## RbMn4AsSe3 (space group Amm2, #38), transition: Néel
r²SCAN linear response, Monte Carlo results
Néel temperature by linear response: 459 K

## CoFeF6 (space group P2_1/c, #14)
r²SCAN linear response, Monte Carlo results
Néel temperature by linear response: 446 K

## rock-salt CoO (space group Fm-3m), transition: Néel
PBE+U linear response, Monte Carlo results
Néel temperature by linear response: 251 K
measured: Néel temperature 289 K (rock-salt)

## layered perovskite Sr2VO4, transition: Néel
r²SCAN linear response, Monte Carlo results
Néel temperature by linear response: 105 K
measured: Néel temperature 8 K (K2NiF4 type, powder, muon spin rotation)

## RbCoBr3 (space group R-3c, #167), transition: Néel
r²SCAN linear response, Monte Carlo results
Néel temperature by linear response: 292 K
measured: RbCoBr3 (phase not stated): Néel temperature 36 K

## chalcopyrite AgFeSe2
r²SCAN linear response, Monte Carlo results
Néel temperature by linear response: 728 K

## Cs2HgPdF6 (space group Fm-3m, #225), transition: Néel
r²SCAN linear response, Monte Carlo results
Néel temperature by linear response: 57 K